Computed values

Crystal & System & Functional & Remark & Result \\
\hline
dangling bond of Si3≡Si• type near the Si(001)/HfO$_2$ interface & 0.7 Å into the Si from interface 2, the lower (001) face of Si against HfO2, total charge 0, reaction: among the atoms of Si-H + HCl, a step that breaks Si-H, O-H and Hf-Cl and forms Si-Cl, Hf-Cl, Hf-H and H-H & HSE06 & one path at one site in one model; not checked against measurements & energy of the initial state relative to the neutral passivated site alone and HCl in the gas -0.10 eV; energy of the final state relative to the neutral passivated site alone and HCl in the gas -0.24 eV \\
Ga DB (As_2O back-bonded) near Al$_2$O$_3$/In$_{0.5}$Ga$_{0.5}$As(001) with cation termination & 0.5 Å into the In0.5Ga0.5As from interface 1, the upper cation-terminated (001) face of In0.5Ga0.5As against Al2O3, total charge 0, reaction: among the atoms of Ga-H + HCl, a step that breaks Cl-H and forms In-Cl, Al-O and H-H & r2SCAN & one path at one site in one model; the H2 is bound to the site; the start is hardly a minimum; not checked against measurements & energy of the initial state relative to the neutral passivated site alone and HCl in the gas -0.03 eV \\